Within GGA-PBE, PtNiGeSi (P2$_{1}$/m) is found to have an average volume per atom of 14.6 Å3/atom. Within DFT-LDA, SbFeO$_{2}$F$_{2}$ (C2/c) (biaxial ε$_{∥}$ = +1%, (100) plane) (remark: doubtful: the k-points may have missed a band edge, or a crossing of bands) is found to have a harmonic mean of the directional hole effective masses of 1.373 m0. ordered Sn$_{0.125}$Si$_{0.375}$Ge$_{0.5}$ (P3m1) (biaxial ε$_{∥}$ = -0.5%, (11$\bar{2}$0) plane) was studied in GGA-PBE, where its calculated bandgap equals 0.00 eV. Within PET-OMAD-S (machine-learned potential), tantalum tungsten carbide (TaWC) (P3m1) is found to have a G$_{Hill}$ of 120.0 GPa, an E$_{Hill}$ of 314.1 GPa, an elastic tensor component C$_{11}$ of 448.3 GPa, an elastic tensor component C$_{12}$ of 161.0 GPa, an elastic tensor component C$_{13}$ of 195.4 GPa and an elastic tensor component C$_{33}$ of 474.7 GPa.